Q: What does r²SCAN give for ZnCd2S2Te in Cm?
A: The V/N is 26 Å^3/atom.

Task: estimate the rVV10 result for monoclinic Br$_3$ClSb$_4$Se$_4$ in Cm.
Answer: hole effective mass m$_h$* harmonically averaged over directions 0.617 m0, shear modulus (VRH average) 13.53 GPa, E$_{Hill}$ 34.79 GPa, largest normal-mode wavenumber at the simulation cell's Brillouin-zone center 210.3 cm-1, formation energy referenced to the P63mc phases of SbSeCl and SbSeBr 1.081 meV per atom and VRH Poisson's ratio 0.286

Task: estimate the EAM (force field) result for tetragonal AuTa$_4$ in I4/m (remark: doubtful: it relaxed to a cell whose proportions differ from the given one's by over 8%).
Answer: bulk modulus B 166 GPa

Task: estimate the r2SCAN+D4 result for trigonal CdHg$_4$S$_8$Zn$_3$ in P3m1.
Answer: electron band mass 0.10 m0

Q: What does GGA-PBEsol give for tetragonal Ag$_3$Y$_2$ in I4/mmm?
A: The density of states N(E) averaged over approximately E$_F$ ± 0.4 eV is 0.640 states/eV per atom and the largest normal-mode wavenumber at the simulation cell's Brillouin-zone center is 164.7 cm-1.

Task: estimate the r²SCAN result for rhombohedral Fe$_7$Pd in R$\bar{3}$m.
Answer: V/N 12 Å^3/atom

Q: What does GGA-PBEsol give for trigonal Ge$_2$HfSn in P3m1 (remark: without LO-TO splitting)?
A: The highest phonon wavenumber at q = 0 (without LO–TO splitting) is 235 cm-1.

Q: What does r2SCAN-L give for CuGeBi in P3m1?
A: The density of states N(E) averaged over approximately E$_F$ ± 0.2 eV is 0.346 states/eV per atom and the mean Fermi velocity ⟨v$_F$⟩ is 8.416 10⁵ m/s.

Q: What does r²SCAN give for monoclinic Ge$_2$Hg$_2$P$_3$Sb in C2 (remark: without LO-TO splitting)?
A: The highest phonon wavenumber at q = 0 (without LO–TO splitting) is 359 cm-1.

Task: estimate the MACE-MPA-0 (machine-learned potential) result for trigonal AsCsHK in P3m1 (fixed CsKPH cell) (remark: without LO-TO splitting).
Answer: highest phonon wavenumber at q = 0 (without LO–TO splitting) 1895 cm-1

Q: What does GGA-PBEsol give for L12 Co$_3$Ti ((111) biaxial strain, ε = -2.4%) (remark: doubtful: the cells may be in different spin or electronic states, so their differences needn't come from the stated change)?
A: The frequency of the lowest Γ-point optical mode (negative values denote imaginary frequencies) is 206.6 cm-1.

Task: estimate the AM05 result for TiWRu4Al2 in P4/mmm.
Answer: density of states N(E) averaged over approximately E$_F$ ± 0.2 eV 0.100 states/eV per atom